Computed values

CaAg2HfO4 (C2/m) was studied in r²SCAN, where its ΔEf equals -2.31 eV atom⁻¹.